DFT results

When the (11-20)-oriented 180° domain wall in ZnS with the wurtzite structure (a-plane (armchair) inversion domain boundary, +2% basal-plane biaxial strain) is calculated with r2SCAN+rVV10 (remark: this method missed its lab check), the domain-wall expansion (wall-normal) is 9 pm.
When the (21-30)-oriented 180° domain wall in LiI with the wurtzite structure (at -3% biaxial strain transverse to the polar axis, IDB* domain wall, kink-to-kink distance 2½ cells, step carried by the kinks already present) is calculated with r2SCAN+rVV10 (remark: this method missed its lab check), the domain-wall expansion (wall-normal) is 7 pm.
We ran r2SCAN+rVV10 on the 180° domain wall on (21-30) in wurtzite MgS (an IDB* with a kink every 2½ cells, whose step moves those kinks) (remark: this method missed its lab check) and found that its domain-wall expansion (wall-normal) is 8 pm.
When the (21-30)-oriented 180° domain wall in AgI with the wurtzite structure (at +3% biaxial strain transverse to the polar axis, IDB* domain wall, kink-to-kink distance 2½ cells, step carried by the kinks already present) is calculated with r2SCAN+rVV10 (remark: this method missed its lab check), the domain-wall expansion (wall-normal) is -16 pm.
We ran r2SCAN+rVV10 on the 180° domain wall on (21-30) in wurtzite AlN (an IDB* with a kink every 2½ cells, whose step moves those kinks, at -4% biaxial strain across the polar axis) (remark: this method missed its lab check) and found that its domain-wall expansion (wall-normal) is 3 pm.
When the (31-40)-oriented 180° domain wall in BeO with the wurtzite structure (IDB* inversion domain boundary, kinks every 3½ unit cells, wall step by motion of these kinks) is calculated with r2SCAN+rVV10 (remark: this method missed its lab check), the domain-wall expansion (wall-normal) is 2 pm.